First-principles data

transition-state theory on HSE06-D3(BJ)//r²SCAN+rVV10 gives the reaction NH3(g) → NH2* + H* (dissociative adsorption; NH2 goes to the Si atom and H to the Ge atom) at neighbouring atoms of two dimers in one row (bare Si and bare Ge) on 2×1-reconstructed clean Si(001) (2.36 nm² cell) (remark: r2SCAN+rVV10 missed its lab check on barriers; a state with two lone dangling bonds may have a lower, spin-polarized form; the adsorbed state is at another site) a log10 k_ads→TS (k in s⁻¹) at 400 °C of 4.1, a log10 k_ads→TS (k in s⁻¹) at 600 °C of 6.0, a log10 k_ads→TS (k in s⁻¹) at 800 °C of 7.2 and a log10 k_ads→TS (k in s⁻¹) at 1000 °C of 8.0.
transition-state theory on HSE06-D3(BJ)//r²SCAN+rVV10 with a CCSD(T) cluster correction predicts that the etch step (*Si)SiCl3 + *Si-Cl → *Si-*Si + SiCl4(g), where the two that stay were already bonded before the step (SiCl4 leaving, with a neighbour's Cl; once the site has reacted with 2 HCl) on Si(100) 2×1 with both atoms of every dimer bearing one Cl (1.18 nm² cell) (remark: r2SCAN+rVV10 missed its lab check on barriers; includes the strain of a crowded layer) has a log10 of the rate constant of the barrier-crossing step at 25 °C, with k in s⁻¹ of -14.7, a log10 of the rate constant of the barrier-crossing step at 250 °C, with k in s⁻¹ of -2.5 and a log10 of the rate constant of the barrier-crossing step at 600 °C, with k in s⁻¹ of 3.9.